* CoSeO4·H2O (C2/c): DFT-HSE06 computed least direct gap 4.44 eV